Simulation summary

Q: What does linear response in r²SCAN give for Sc₄O₃N [Pm3̄m]?
A: The electron-phonon coupling λ is 0.56.

Q: What does linear response in r²SCAN give for Ti₅ZnB₄N [Pmmm]?
A: The electron-phonon coupling λ is 0.31.

Task: estimate the linear response in r²SCAN result for Sc₂ReTc₃ [P6₃/mmc].
Answer: electron-phonon coupling λ 1.17

Q: What does linear response in r²SCAN give for Tb₂ScSe₃ [P3̄m1]?
A: The electron-phonon coupling λ is 0.99.

Q: What does linear response in r²SCAN give for YSc₂Zr₂N₅ [C2/m]?
A: The electron-phonon coupling λ is 0.42.

Task: estimate the linear response in r²SCAN result for CaAl₃ [R3̄m] (spin-orbit: if heavy).
Answer: electron-phonon coupling λ 0.49

Q: What does linear response in r²SCAN give for Nb₂Mo [I4/mmm] (spin-orbit: if heavy)?
A: The electron-phonon coupling λ is 0.57.

Q: What does linear response in r²SCAN give for Zr₅TiN₆ [P3̄m1]?
A: The electron-phonon coupling λ is 0.84.

Q: What does linear response in r²SCAN give for Sc₆AsSe₅ [C2/m]?
A: The electron-phonon coupling λ is 0.41.

Task: estimate the linear response in r²SCAN result for HoScRu₂B₄ [Pmn2₁].
Answer: electron-phonon coupling λ 1.04

Q: What does linear response in r²SCAN give for Cu₃S₄ [Fd3̄m] (spin-orbit: if heavy)?
A: The electron-phonon coupling λ is 0.75.

Task: estimate the linear response in r²SCAN result for EuGe2-type BaSi₂ (spin-orbit: if heavy).
Answer: electron-phonon coupling λ 0.35

Task: estimate the linear response in r²SCAN result for LiScTiB₆ [P6mm].
Answer: electron-phonon coupling λ 0.51

Q: What does linear response in r²SCAN give for ScHf₃N₄ [Pm3̄m]?
A: The electron-phonon coupling λ is 0.61.

Q: What does linear response in r²SCAN give for Ti₇MoN₈ [R3m]?
A: The electron-phonon coupling λ is 0.89.

Q: What does linear response in r²SCAN give for Ti₂V₃C₅ [R3̄m]?
A: The electron-phonon coupling λ is 0.66.